[vdW-DF3-opt2] trigonal NbTi4HfN6 (space group P3m1): electronic density of states near the Fermi level (within about 0.4 eV) = 0.420 states/eV per atom
[DFT-LDA] monoclinic Hf2GeSiO8 (space group C2), neutral hafnium vacancy (VHf) (site 2 of 2), 24-atom simulation cell: calculated largest spacing between adjacent energy levels near the Fermi level = 4.710 eV, calculated E_gap (HOMO-LUMO) = 0.000 eV
[OFR2] cubic CoRhHfSc (space group F-43m): electronic density of states near the Fermi level (within about 0.2 eV) = 0.455 states/eV per atom, average electron speed at the Fermi level = 4.762 10⁵ m/s, near-EF spin polarization = 47.47 %, maximum site-projected spin moment = 1.185 μ_B
[HISS] trigonal Cu2Pt3 (space group P-3m1), (10-10) slab, film thickness 4.7 Å: calculated Eg = 0.00 eV
[r2SCAN meta-GGA] monoclinic Al9TaTi2 (space group C2/m), (100) slab, film thickness 6.8 Å: electronic density of states near the Fermi level (within about 0.2 eV) = 0.753 states/eV per atom
[HSE06 hybrid DFT] tetragonal GaSrSi (space group I4_1md), neutral strontium vacancy (VSr), 30-atom cell, μi = μi(pure element) (remark: doubtful: it includes the strain energy of another functional's geometry): ΔEf = 2.81 eV
[PBEsol+SOC] β-TeO3, beryllium dopant on a tellurium site (BeTe), 1-in-8 replacement: total magnetic moment per cell = 4 μ_B, maximum site-projected spin moment = 0.501 μ_B, magnitude of the largest atomic orbital magnetic moment = 0.002 μ_B
[MACE-MPA-0 (machine-learned potential)] tetragonal Al6Ta (space group I4/mmm): volume per atom = 16.5 Å3/atom
[DFT (PBEsol)] triclinic Ag2Mg13 (space group P-1), cadmium dopant on a silver site (CdAg), 1-in-6 replacement: electronic density of states near the Fermi level (within about 0.4 eV) = 0.363 states/eV per atom
[r2SCAN+D3(BJ)] rhombohedral VZr3Te8 (space group R-3m), arsenic dopant on a tellurium site (As(Te)) (next to 1 V and 2 Zr), 1-in-16 replacement (remark: doubtful: it includes the strain energy of another functional's geometry): ΔE_sub = 1.02 eV
[r2SCAN meta-GGA] orthorhombic Cu3SbTe4 (space group Pmn2_1), molybdenum dopant on an antimony site (MoSb), 1-in-4 replacement: ΔE_sub = 0.80 eV
[DFT (PBEsol)] monoclinic KRbN4 (space group C2/m): formation energy per atom = -0.19 eV per atom
[PBEsol+DMFT] cubic Ti3Te (space group Pm-3n): largest long-lived d-shell local moment in the paramagnetic state = 0.274 μ_B, maximum instantaneous local moment of a d shell = 1.699 μ_B, quasiparticle mass renormalization = 1.271
[PBE0-1/3] monoclinic TeSe2O6 (space group P2_1/c): strong-absorption edge at α = 10 × 10⁴ cm⁻¹ = 4.513 eV, reflectance at 589 nm = 12.06 %, refractive index at 589 nm = 2.064, extinction coefficient κ (λ = 589 nm) = 0.000, refractive index at 193 nm = 1.851, extinction coefficient κ (λ = 193 nm) = 0.609
[HSE06 hybrid DFT] hexagonal AlTa3C2 (space group P6_3/mmc), hafnium dopant on a tantalum site (HfTa) (3-fold site), 1-in-24 replacement: ΔE_sub = -0.22 eV
[r2SCAN meta-GGA] tetragonal RhNb4Ta3 (space group P4/mmm), (110) slab, film thickness 4.6 Å: workfunction = 4.38 eV
[HSE06 hybrid DFT] TiRh3, (111) film, about 13 Å thick, with Zn for the outermost Rh: workfunction = 4.67 eV
[DFT (PBEsol)] HfCo2B2 (space group I4/mmm), (100) surface, 3.4 Å film: specific surface energy = 3.47 J/m^2
[optB88-vdW] KCNS, (010)-oriented film, ca. 13 Å thick, outermost sulfur exchanged for selenium: calculated minimum direct energy gap = 3.976 eV
[DFT (PBEsol)] monoclinic NiCo4 (space group C2/m), (100) slab, film thickness 10.6 Å: specific surface energy = 2.83 J/m^2
[SG4] monoclinic Rh3GeBi2 (space group Cm), lead dopant on a bismuth site (PbBi), 1-in-12 replacement (remark: doubtful: it includes the strain energy of another functional's geometry): ΔE_sub = 0.31 eV
[r2SCAN meta-GGA] Ca2IrPd3Ga4 (space group C222), Al substituting for Ga (site 1 of 3), 1 in 12: cell length a = 5.979 Å, cell parameter along the b axis = 6.001 Å, lattice parameter c = 10.34 Å, mean distance between the dopant and its 4 nearest neighbours = 2.516 Å, relative change in volume per atom = -0.041 %
[DFT (PBEsol)] orthorhombic Cd6S5Se (space group C222): orientationally averaged effective hole mass (harmonic average) = 0.247 m₀, arithmetic mean of the Voigt and Reuss shear moduli = 17.21 GPa, E_VRH = 47.10 GPa, max. Γ phonon freq. (computed cell) = 285.2 cm^-1, Poisson's ratio (Voigt–Reuss–Hill average) = 0.368, aggregate compressional wave velocity VP = 4.061 km s⁻¹
[DFT-LDA] orthorhombic NiPdCo3 (space group Cmcm) (remark: doubtful: it includes the strain energy of another functional's geometry): formation energy per atom = 0.09 eV per atom
[SevenNet-0 (machine-learned potential)] Sr2Au3Bi (space group Fmmm), neutral Sr vacancy (13-fold site), 36-atom cell, from the pure elements: ΔEf = 2.97 eV
[HSE06 hybrid DFT] orthorhombic SnCaO3 (space group Pnma), (100) slab, film thickness 11.4 Å: mean NN distance = 2.073 Å, geometric slab thickness excluding atomic radii = 10.45 Å, smallest interatomic separation = 1.942 Å
[DFT (PBEsol)] Ga2Al2AsSb3 (space group Cm), neutral Ga-on-Sb antisite (site 6 of 6), 48-atom cell (remark: doubtful: it relaxed to a cell whose proportions differ from the given one's by over 8%): calculated E_gap (HOMO-LUMO) = 0.000 eV
[DFT (PBEsol)] Ti2Ni2Al (space group P4/mbm), (101) surface, 9.6 Å film: workfunction = 3.74 eV
[r2SCAN+SOC] tetragonal Al2InZn2 (space group I4/mmm), (100) slab, film thickness 5.9 Å: specific surface energy = 0.90 J/m^2
[optB88-vdW] rhombohedral GaS (space group R-3m), tellurium dopant on a gallium site (TeGa), 1-in-14 replacement: total magnetic moment per cell = 0.997 μ_B, maximum site-projected spin moment = 0.249 μ_B
[vdW-DF2] MgZn5S4Se2 (space group P3m1), I substituting for Se (next to 3 Mg and 1 Zn), 1 in 6 (remark: doubtful: it includes the strain energy of another functional's geometry): ΔE_sub = 1.56 eV
[MS-PBEl] orthorhombic SnNb (space group Cmcm), (001) slab, film thickness 17.7 Å: electronic density of states near the Fermi level (within about 0.2 eV) = 0.540 states/eV per atom